Simulation summary

underdense amorphous InGaZnO4 of density 4.75 g/cm³, In atom (neighbours O at 2.07, 2.08, 2.09, 2.26 and 2.49 Å; nearest metal Ga at 3.21 Å; 2.81 Å from the defect) at interstitial H (charge +1; as a hydroxyl; nearest metals In at 2.7 Å, In at 2.8 Å, Zn at 2.9 Å, In at 3.2 Å and In at 3.6 Å) by r2SCAN ΔSCF (remark: not checked against measurements; a learned potential made the glass; includes a lasting rearrangement of the glass; without the cell's charged background, about 0.2 eV higher per unit of positive charge) → E_B(In 3d) − ⟨E_B(In 3d, defect-free film)⟩ 0.45 eV
amorphous multicomponent oxide with In, Ga and Zn cations in a mole ratio of 4:2:3, nearest metal to an H on metal at an O vacancy holding two H (charge 0) by LAK ΔSCF on r2SCAN geometries (remark: not checked against measurements; a learned potential made the glass) → In 3d binding energy minus its mean value in the defect-free film (averaged over 8 In sites) -0.03 eV, lowest In 3d binding energy shift among 8 In sites with respect to the In average in the defect-free film -0.29 eV, ΔBE(In 3d) relative to the In mean in the defect-free film (max of 8 In sites) 0.14 eV, 1σ width of the In 3d core-level shift (CLS) distribution for the 8 sites where that species is In 0.14 eV
amorphous In-Ga-Zn oxide (In:Ga:Zn = 10:1:1), In atom (neighbours O at 2.08, 2.11, 2.21, 2.23 and 2.43 Å; H at 1.87 Å; nearest metal In at 3.11 Å; 1.87 Å from the defect) at interstitial H (charge -1; as H on metal; nearest metals In at 1.9 Å, In at 2.2 Å, In at 2.6 Å, In at 3.2 Å and In at 3.3 Å) by HSE06 ΔSCF on r2SCAN geometries (remark: not checked against measurements; a learned potential made the glass; usually not the lowest form at this charge; without the cell's charged background, about 0.2 eV higher per unit of positive charge) → E_B(In 3d) − ⟨E_B(In 3d, defect-free film)⟩ -0.19 eV
a-InGaO (In:Ga = 3:1), In atom (with a share of the trapped electrons; neighbours O at 2.16, 2.26, 2.29 and 2.44 Å; nearest metal Ga at 2.71 Å; 1.89 Å from the defect) at an O vacancy (charge 0; the missing O was bonded to 1 In and 2 Ga; nearest metals Ga at 1.5 Å, In at 1.9 Å, Ga at 2.4 Å, Ga at 2.7 Å and Ga at 3.5 Å) by LAK ΔSCF on r2SCAN geometries (remark: not checked against measurements; a learned potential made the glass) → E_B(In 3d) − ⟨E_B(In 3d, defect-free film)⟩ -0.25 eV
amorphous multicomponent oxide with In, Ga and Zn cations in a mole ratio of 2:1:2, In atom (with a share of the trapped electrons; neighbours O at 2.19, 2.29, 2.36 and 2.45 Å; nearest metal Zn at 2.55 Å; 2.69 Å from the defect) at interstitial H (charge -1; as a hydroxyl; nearest metals Zn at 2.5 Å, In at 2.7 Å, Ga at 2.7 Å, Ga at 2.9 Å and Ga at 3.0 Å) by LAK ΔSCF on r2SCAN geometries (remark: not checked against measurements; a learned potential made the glass; it may ionize in a larger cell; metals trap two of the electrons, and in HSE06 such forms are almost never as stable as charge +1; includes a lasting rearrangement of the glass; without the cell's charged background, about 0.2 eV higher per unit of positive charge) → E_B(In 3d) − ⟨E_B(In 3d, defect-free film)⟩ -0.52 eV